Formula & Space group & System & Theory & Calculated band gap [eV] & expt. \\
\hline
tantala & #65 & under biaxial strain of +2.4% in the (010) plane & DD-RSH-CAM & 4.26 & unstrained Ta2O5 (phase not stated): band gap 3.9 eV \\
In₂SnGeAs₂ & #1 & - & AM05 & 0.00 & - \\